Q: What does r²SCAN give for As-doped β-Ga₂O₃ (C2/m, 8.33% of Ga sites substituted, 3.2×10²¹ cm⁻³) (dopants neutral and periodically repeated, 6-fold coordinated by O, cell held at the undoped r2SCAN lattice, Wyckoff site symmetry m) (remark: not checked against measurements)?
A: The mean bond distance between the arsenic atom and its first neighbours is 2.117 Å, the distance from As to its closest neighboring atom is 1.928 Å, the longest As nearest-neighbor bond length is 2.331 Å, the shift of As away from its nominal lattice site is 0.08 Å, the mean radius R1 of the replaced atom's first coordination shell in the dopant-free host is 1.998 Å and the average linear lattice strain if the cell were allowed to relax is 0.934 %.